DFT results

Within PBE, Ba4SnPbO8 (barium tin lead oxide) [P2/m] is found to have a bulk modulus of 84 GPa.
MnCoB4 [Pmm2] was studied in PBEsol, where its bulk modulus equals 286 GPa.
ZrMoN2 [P-6m2] was studied in PET-MAD-S 1.6 (machine-learned potential), where its bulk modulus equals 246 GPa.
BaSrZrSnO6 [F-43m] was studied in PBE, where its bulk modulus equals 143 GPa.
Within PET-OMAD-S (machine-learned potential), GaAlNP [Pmc21] is found to have a bulk modulus of 120 GPa.
Within PET-MAD-S 1.6 (machine-learned potential), Nb3CN2 [Immm] is found to have a bulk modulus of 274 GPa.
Cs3CuO (cesium copper oxide) [P63/mmc] was studied in MACE-MPA-0 (machine-learned potential), where its bulk modulus equals 11 GPa.
Within PET-MAD-S 1.6 (machine-learned potential), NbSi3C4 [R3m] is found to have a bulk modulus of 204 GPa.
Within r2SCAN+D3(BJ), Se [C2] is found to have a bulk modulus of 19 GPa. When Se (hexagonal, P3121) is measured, the bulk modulus is 9.1 GPa (298 K).
PtCoOSe [R3m] was studied in PET-MAD-S 1.6 (machine-learned potential), where its bulk modulus equals 173 GPa.
Ga3AlSbPAs2 [Pm] was studied in PET-OMat-S (machine-learned potential), where its bulk modulus equals 60 GPa.
Within MACE-MPA-0+D3(BJ) (machine-learned potential), InSb (indium antimonide) is found to have a bulk modulus of 45 GPa. In experiments on it, the bulk modulus is 46.5 GPa (zincblende, ultrasonic).
Within PBE, the Pt-In-Ga compound PtInGa [F-43m] is found to have a bulk modulus of 95 GPa.
Within MACE-MPA-0 (machine-learned potential), Cd4SeS3 [P-43m] is found to have a bulk modulus of 48 GPa.
TaNbAs2Sb2 [Cm] was studied in PET-OMat-S (machine-learned potential), where its bulk modulus equals 105 GPa.
GeSiO4 [Pmmm] was studied in SevenNet-0 (machine-learned potential), where its bulk modulus equals 253 GPa.